DFT results

- B1 LuN, based on the r2SCAN crystal structure: DD-r²SCANH with spin-orbit coupling calculated bandgap energy 0.74 eV [measured: band gap 1.55 eV (rock-salt)]